First-principles data

crystal & space group & case & functional & remark & result \\
\hline
AsI$_3$ & R-3 & uniaxially strained by +1.6% along [1-100], zero transverse strain & PBEsol+D3(BJ) & doubtful & hole mass (harmonic mean over directions) 1.307 m_e \\
W2S3Te & Pmn21 & - & r2SCAN+D3(BJ) & - & hole mass (harmonic mean over directions) 0.824 m_e \\
Hf2SnSiO8 & I-4m2 & +2% biaxial strain in the (100) plane & DFT (LDA) & doubtful & hole mass (harmonic mean over directions) 1.658 m_e \\
ScCu$_3$Se$_3$ & R-3 & +3% (0001) biaxial strain, out-of-plane dimension fixed & DFT (r2SCAN) & doubtful: the result may have an error that comes from the set-up or the analysis & hole mass (harmonic mean over directions) 0.550 m_e \\
RbYOS & Pmm2 & - & DFT (PBEsol) & doubtful & hole mass (harmonic mean over directions) 0.840 m_e \\
SrGeCl$_4$ & P4/nmm & - & GLLB-SC & - & hole mass (harmonic mean over directions) 2.020 m_e \\
MgGe$_2$TeO$_6$ & Fm-3m & - & DFT (PBE) & doubtful & hole mass (harmonic mean over directions) 1.319 m_e \\
SnGeHf$_2$O$_8$ & Cmm2 & - & DFT (PBEsol) & - & hole mass (harmonic mean over directions) 1.776 m_e \\
Hf$_2$ZrSnO$_8$ & I-42m & - & DFT (r2SCAN) & - & hole mass (harmonic mean over directions) 1.601 m_e \\
GeSi$_2$O$_6$ & C222 & -0.5% uniaxial deformation along [001] & DFT (LDA) & doubtful & hole mass (harmonic mean over directions) 2.669 m_e \\
BaPbZr$_2$O$_6$ & P4mm & - & MS2 & doubtful & hole mass (harmonic mean over directions) 1.799 m_e \\
LaBiAl$_2$O$_6$ & P4$_2$/mcm & - & r2SCAN+D3(BJ) & - & hole mass (harmonic mean over directions) 1.022 m_e \\
Sn₄SSeTe₂ & - & two-dimensional structure & DFT (LDA) & - & hole mass (harmonic mean over directions) 0.338 m_e \\
ordered AlP$_{0.25}$Sb$_{0.75}$ & Pmm2 & +2% (001) biaxial strain, out-of-plane dimension fixed & PBE+D3 & doubtful & hole mass (harmonic mean over directions) 0.357 m_e \\
Ga4Cl7 & R-3m & - & DFT (r2SCAN) & - & hole mass (harmonic mean over directions) 2.764 m_e \\
Sr$_2$YInSe$_5$ & Cmc2$_1$ & - & DFT (LDA) & - & hole mass (harmonic mean over directions) 0.507 m_e \\
Hg2Ta2O7 & Fd-3m & - & DFT (PBE) & - & hole mass (harmonic mean over directions) 1.318 m_e \\
ordered PbS$_{0.75}$Se$_{0.25}$ & C2/m & - & DFT (r2SCAN) & doubtful & hole mass (harmonic mean over directions) 0.147 m_e \\
Ge3Si3N8 & C2 & - & GLLB-SC & doubtful & hole mass (harmonic mean over directions) 1.528 m_e \\
Se3Cl2 & P21/c & - & PBE+D3(BJ) & doubtful & hole mass (harmonic mean over directions) 1.183 m_e \\
PbGe$_2$SiO$_8$ & Cmm2 & - & DFT (PBE) & - & hole mass (harmonic mean over directions) 1.489 m_e \\
Cs2PbGeCl6 & P4/mmm & - & DFT (PBE) & - & hole mass (harmonic mean over directions) 0.171 m_e \\
alpha-Si$_3$N$_4$ & - & biaxial ε$_∥$ = +1.5%, (0001) plane & DFT (PBE) & doubtful & hole mass (harmonic mean over directions) 1.332 m_e; energy relative to the unstrained cell 6.828 meV/atom \\
Ga$_6$AsN$_5$ & P31m & +1.6% (0001) biaxial strain, out-of-plane dimension fixed & DFT (PBE) & - & hole mass (harmonic mean over directions) 0.265 m_e; energy relative to the unstrained cell 6.906 meV/atom; mean in-plane stress, positive in tension 5.099 GPa \\
MgZn3O4 & P3m1 & -1.2% biaxial strain in the (0001) plane & DFT (PBEsol) & doubtful: the differences between the cells may be largely numerical noise or rounding & hole mass (harmonic mean over directions) 0.715 m_e \\
BAlAsBi & R3m & - & WC & doubtful: the gap is so narrow that the bands may be inverted & hole mass (harmonic mean over directions) 0.062 m_e \\
CuCo4AlSe8 & F-43m & -1.5% uniaxial strain along [111] & GLLB-SC & doubtful: the gap is so narrow that the bands may be inverted & hole mass (harmonic mean over directions) 0.538 m_e \\
ordered In$_{1.5}$Al$_{0.5}$O$_3$ & Cm & - & DFT (PBEsol) & doubtful & hole mass (harmonic mean over directions) 3.082 m_e \\
Ca2TiSnO6 & Fm-3m & - & DFT (PBEsol) & doubtful & hole mass (harmonic mean over directions) 1.103 m_e \\
PbHgS$_2$ & P3m1 & - & DFT (LDA) & - & hole mass (harmonic mean over directions) 0.565 m_e \\
Ta2O5 & Pmmn & - & DFT (PBE) & - & hole mass (harmonic mean over directions) 2.117 m_e \\
SrCaC2O6 & Pmc21 & +0.75% biaxial strain in the (001) plane & DFT (PBE) & doubtful & hole mass (harmonic mean over directions) 4.095 m_e \\